Computed values

Crystal, Space group, Functional, Volume [A^3/atom]
HfZrTa2Ge2, I4mm, r2SCAN, 18